Calculated properties

We ran r²SCAN with semicore states on an O atom (bonded to 1 In and 2 Zn at 1.88 to 2.10 Å) in amorphous indium zinc oxide with an atomic In:Zn ratio of 1:2 (defect-free, melt-quenched sample 4) (remark: such values missed their lab check; a learned potential made the glass) and found that its quadrupole coupling C_Q of ¹⁷O is 2.93 MHz.
We ran HSE06 on r²SCAN geometries on an O atom (bonded to 2 Ga and 1 Zn; 1.60 Å from the defect) at interstitial H (charge +1; as a hydroxyl; nearest metals Ga at 2.3 Å, Zn at 2.4 Å, Ga at 2.5 Å, Ga at 2.5 Å and Zn at 2.6 Å) in amorphous gallium zinc oxide with an atomic Ga:Zn ratio of 2:1 (remark: such values missed their lab check; a learned potential made the glass; the sign means little, as η is near 1) and found that its quadrupole coupling C_Q of ¹⁷O is -3.98 MHz.
When an O atom (bonded to 2 Ga and 2 Zn; to 2 Ga and 1 Zn without the defect; 2.39 Å from the defect) at interstitial H (charge -1; as H on metal; nearest metals Ga at 1.5 Å, Ga at 2.4 Å, Ga at 2.6 Å, Ga at 3.0 Å and Ga at 3.1 Å) in amorphous Ga-Zn oxide (Ga:Zn = 5:1) is calculated with DFT (r2SCAN) (remark: such values missed their lab check; a learned potential made the glass; usually not the lowest form at this charge), the quadrupole coupling C_Q of ¹⁷O is -3.98 MHz and the field-gradient asymmetry η is 0.78.
When an O atom (bonded to 3 In and 1 Zn; 2.74 Å from the defect) at an O vacancy with one H 2.5 Å away (charge -1; as H on metal; the missing O was bonded to 3 In and 1 Zn; the metals nearest to the vacant site are In at 1.6 Å, In at 1.8 Å, Zn at 2.7 Å, In at 2.7 Å and In at 3.3 Å) in amorphous In-Ga-Zn-O (In:Ga:Zn = 5:1:3) is calculated with HSE06 on r²SCAN geometries (remark: such values missed their lab check; a learned potential made the glass; metals trap two of the electrons, and in HSE06 such forms are almost never as stable as charge +1), the quadrupole coupling C_Q of ¹⁷O is 1.98 MHz.
We ran LAK on r²SCAN geometries on an O atom (bonded to 1 In and 2 Ga; 3.33 Å from the defect) at an O vacancy with one H 2.7 Å away (charge -1; as H on metal; the missing O was bonded to 2 In and 1 Zn; the metals nearest to the vacant site are Zn at 1.7 Å, In at 1.7 Å, In at 2.3 Å, Zn at 3.2 Å and In at 3.3 Å) in low-density amorphous InGaZnO4 (5.53 g/cm³) (remark: such values missed their lab check; a learned potential made the glass; metals trap two of the electrons, and in HSE06 such forms are almost never as stable as charge +1) and found that its quadrupole coupling C_Q of ¹⁷O is 5.11 MHz.
When an O atom (bonded to 2 In and 2 Ga; to 1 In and 2 Ga without the defect; 3.08 Å from the defect) at interstitial H (charge +1; as a hydroxyl; nearest metals Ga at 2.4 Å, In at 2.8 Å, Ga at 2.8 Å, Ga at 3.0 Å and In at 3.1 Å) in amorphous In-Ga-Zn oxide (In:Ga:Zn = 1:4:1) is calculated with LAK on r²SCAN geometries (remark: such values missed their lab check; a learned potential made the glass), the quadrupole coupling C_Q of ¹⁷O is 2.23 MHz.
When an O atom (bonded to 1 In and 3 Zn; 3.12 Å from the defect) at an O vacancy holding two H (charge 0; as two H on metals; the missing O was bonded to 4 Zn; nearest metals Zn at 1.9 Å, Zn at 1.9 Å, Zn at 1.9 Å, Zn at 2.2 Å and Ga at 3.5 Å) in amorphous In-Ga-Zn-O (In:Ga:Zn = 5:1:6) is calculated with DFT (r2SCAN) (remark: such values missed their lab check; a learned potential made the glass), the quadrupole coupling C_Q of ¹⁷O is -1.31 MHz and the field-gradient asymmetry η is 0.79.
We ran DFT (r2SCAN) on an O atom (bonded to 2 Ga and 1 Zn; 3.45 Å from the defect) at interstitial H (charge -1; as a hydroxyl; nearest metals Zn at 2.4 Å, Zn at 2.5 Å, Ga at 2.6 Å, Ga at 2.7 Å and Zn at 2.7 Å) in amorphous Ga-Zn oxide (Ga:Zn = 1:1) (remark: such values missed their lab check; a learned potential made the glass; metals trap two of the electrons; includes a lasting rearrangement of the glass) and found that its quadrupole coupling C_Q of ¹⁷O is 4.24 MHz and its field-gradient asymmetry η is 0.59.
We ran LAK on r²SCAN geometries on an O atom (bonded to 1 In and 2 Ga; 3.57 Å from the defect) at interstitial H (charge +1; as a hydroxyl; nearest metals Ga at 2.5 Å, Ga at 2.6 Å, In at 2.7 Å, Ga at 3.2 Å and Ga at 3.4 Å) in amorphous indium gallium oxide with an atomic In:Ga ratio of 1:5 (remark: such values missed their lab check; a learned potential made the glass; includes a lasting rearrangement of the glass) and found that its quadrupole coupling C_Q of ¹⁷O is 3.44 MHz.
When an O atom (bonded to 4 In; to 3 In without the defect; 2.66 Å from the defect) at interstitial H (charge -1; as a hydroxyl; nearest metals In at 2.5 Å, In at 2.6 Å, In at 2.6 Å, In at 2.8 Å and In at 2.9 Å) in amorphous indium zinc oxide with an atomic In:Zn ratio of 5:1 is calculated with HSE06 on r²SCAN geometries (remark: such values missed their lab check; a learned potential made the glass; it may ionize in a larger cell; metals trap two of the electrons, and in HSE06 such forms are almost never as stable as charge +1; the sign means little, as η is near 1), the quadrupole coupling C_Q of ¹⁷O is 1.19 MHz.
We ran HSE06 on r²SCAN geometries on an O atom (bonded to 1 Ga and 2 Zn; 3.19 Å from the defect) at an O vacancy holding two H (charge +2; as one H on metal and a hydroxyl; the missing O was bonded to 1 Ga and 3 Zn; nearest metals Ga at 1.7 Å, Zn at 2.3 Å, Zn at 2.8 Å, Zn at 3.0 Å and Zn at 3.4 Å) in amorphous gallium zinc oxide with an atomic Ga:Zn ratio of 1:2 (remark: such values missed their lab check; a learned potential made the glass) and found that its quadrupole coupling C_Q of ¹⁷O is 4.80 MHz.
When an O atom (neighbours Zn at 1.88 Å (which has 4 O), Zn at 1.90 Å (4 O), In at 2.15 Å (5 O); 3.49 Å from the defect) at an O vacancy holding one H (charge -1; as H on metal; the missing O was bonded to 3 In and 1 Zn; nearest metals In at 2.0 Å, Zn at 2.4 Å, In at 2.4 Å, In at 2.5 Å and Zn at 2.9 Å) in amorphous In-Ga-Zn oxide (In:Ga:Zn = 2:1:3) is calculated with HSE06 on r²SCAN geometries (remark: such values missed their lab check; a learned potential made the glass; metals trap two of the electrons, and in HSE06 such forms are almost never as stable as charge +1; includes a lasting rearrangement of the glass), the quadrupole coupling C_Q of ¹⁷O is 4.34 MHz and the field-gradient asymmetry η is 0.64.
We ran HSE06 on r²SCAN geometries on an O atom (bonded to 1 In, 1 Ga and 2 Zn; 3.51 Å from the defect) at interstitial H (charge -1; as a hydroxyl; nearest metals Zn at 2.4 Å, Zn at 2.6 Å, Ga at 2.7 Å, In at 2.7 Å and In at 3.0 Å) in amorphous In-Ga-Zn-O (In:Ga:Zn = 3:2:1) (remark: such values missed their lab check; a learned potential made the glass; metals trap two of the electrons, and in HSE06 such forms are almost never as stable as charge +1; includes a lasting rearrangement of the glass) and found that its quadrupole coupling C_Q of ¹⁷O is -3.84 MHz.
When an O atom (bonded to 5 Zn; 3.63 Å from the defect) at interstitial H (charge +1; as a hydroxyl; nearest metals Zn at 2.3 Å, Zn at 2.4 Å, Zn at 2.6 Å, Zn at 2.7 Å and Zn at 2.8 Å) in amorphous indium zinc oxide with an atomic In:Zn ratio of 1:5 is calculated with DFT (r2SCAN) (remark: such values missed their lab check; a learned potential made the glass; includes a lasting rearrangement of the glass), the quadrupole coupling C_Q of ¹⁷O is 2.05 MHz and the field-gradient asymmetry η is 0.87.
When an O atom (bonded to 3 In and 1 Ga; to 2 In and 1 Ga without the defect; 2.90 Å from the defect) at an O vacancy holding one H (charge +1; as H on metal; the missing O was bonded to 2 In and 2 Ga; nearest metals Ga at 1.8 Å, Ga at 2.6 Å, In at 2.7 Å, Ga at 3.5 Å and Ga at 3.5 Å) in amorphous indium gallium oxide with an atomic In:Ga ratio of 2:1 is calculated with HSE06 on r²SCAN geometries (remark: such values missed their lab check; a learned potential made the glass; includes a lasting rearrangement of the glass), the quadrupole coupling C_Q of ¹⁷O is 2.75 MHz.
We ran LAK on r²SCAN geometries on an O atom (bonded to 3 In and 1 Ga at 1.99 to 2.38 Å) in amorphous indium gallium oxide with an atomic In:Ga ratio of 1:1 (defect-free, melt-quenched sample 8) (remark: such values missed their lab check; a learned potential made the glass) and found that its quadrupole coupling C_Q of ¹⁷O is 1.30 MHz.
When an O atom (bonded to 1 In and 3 Ga; 3.56 Å from the defect) at an O vacancy (charge +2; the missing O was bonded to 2 In and 2 Ga; nearest metals Ga at 2.2 Å, In at 2.4 Å, In at 2.5 Å, Ga at 3.0 Å and Ga at 3.3 Å) in amorphous In-Ga-Zn-O (In:Ga:Zn = 2:3:1) is calculated with LAK on r²SCAN geometries (remark: such values missed their lab check; a learned potential made the glass), the quadrupole coupling C_Q of ¹⁷O is 4.20 MHz.
When an O atom (bonded to 2 In and 1 Zn; 1.66 Å from the defect) at interstitial H (charge +1; as a hydroxyl; nearest metals Zn at 2.3 Å, Zn at 2.4 Å, Zn at 2.8 Å, Zn at 2.9 Å and In at 2.9 Å) in amorphous In-Ga-Zn-O (In:Ga:Zn = 1:3:6) is calculated with HSE06 on r²SCAN geometries (remark: such values missed their lab check; a learned potential made the glass), the quadrupole coupling C_Q of ¹⁷O is 3.13 MHz.
We ran LAK on r²SCAN geometries on an O atom (bonded to 2 In and 2 Ga; to 1 In and 2 Ga without the defect; 2.38 Å from the defect) at interstitial H (charge -1; as H on metal; nearest metals Ga at 1.6 Å, In at 2.1 Å, Ga at 2.8 Å, Ga at 2.8 Å and Ga at 2.8 Å) in amorphous In-Ga oxide (In:Ga = 1:2) (remark: such values missed their lab check; a learned potential made the glass; usually not the lowest form at this charge) and found that its quadrupole coupling C_Q of ¹⁷O is 4.08 MHz.
When an O atom (bonded to 2 In and 2 Ga; 2.50 Å from the defect) at an O vacancy with one H 2.8 Å away (charge -1; as H on metal; the missing O was bonded to 3 In and 1 Ga; the metals nearest to the vacant site are Ga at 1.4 Å, In at 2.0 Å, In at 2.5 Å, In at 3.6 Å and Ga at 3.9 Å) in amorphous In-Ga-Zn-O (In:Ga:Zn = 3:1:1) is calculated with HSE06 on r²SCAN geometries (remark: such values missed their lab check; a learned potential made the glass; metals trap two of the electrons, and in HSE06 such forms are almost never as stable as charge +1), the quadrupole coupling C_Q of ¹⁷O is 2.39 MHz.
When an O atom (bonded to 1 In and 3 Zn; to 1 In and 4 Zn without the defect; 1.76 Å from the defect) at interstitial H (charge -1; as a hydroxyl; nearest metals Zn at 2.3 Å, Zn at 2.4 Å, Zn at 2.5 Å, Zn at 2.5 Å and Zn at 2.5 Å) in amorphous indium zinc oxide with an atomic In:Zn ratio of 1:3 is calculated with DFT (r2SCAN) (remark: such values missed their lab check; a learned potential made the glass; it may ionize in a larger cell; metals trap two of the electrons, and in HSE06 such forms are almost never as stable as charge +1), the quadrupole coupling C_Q of ¹⁷O is 3.23 MHz and the field-gradient asymmetry η is 0.20.
We ran r²SCAN with semicore states on an O atom (bonded to 1 In and 2 Ga at 1.80 to 2.35 Å) in amorphous In-Ga-Zn-O (In:Ga:Zn = 1:2:1) (defect-free, melt-quenched sample 5) (remark: such values missed their lab check; a learned potential made the glass) and found that its quadrupole coupling C_Q of ¹⁷O is 5.81 MHz.
When an O atom (bonded to 3 In at 2.00 to 2.15 Å) in amorphous In-Ga-Zn-O (In:Ga:Zn = 4:1:1) (defect-free, melt-quenched sample 6) is calculated with LAK on r²SCAN geometries (remark: such values missed their lab check; a learned potential made the glass), the quadrupole coupling C_Q of ¹⁷O is 5.16 MHz.
We ran LAK on r²SCAN geometries on an O atom (bonded to 3 Ga; 3.94 Å from the defect) at interstitial H (charge -1; as a hydroxyl; nearest metals Ga at 2.5 Å, Ga at 2.6 Å, Ga at 3.1 Å, Ga at 3.1 Å and Ga at 3.2 Å) in am-Ga2O3 (remark: such values missed their lab check; a learned potential made the glass; metals trap two of the electrons; includes a lasting rearrangement of the glass) and found that its quadrupole coupling C_Q of ¹⁷O is 5.40 MHz.